Simulation summary

r²SCAN shifted to the HSE06 gap predicts that monoclinic SbO2F in C2/c, #15 has a refractive index at long wavelengths of 1.86, an electronic permittivity of 3.45, a refractive index at 589 nm of 1.90, a birefringence at long wavelengths of 0.216, a birefringence at 589 nm of 0.253 and a Abbe number of 23.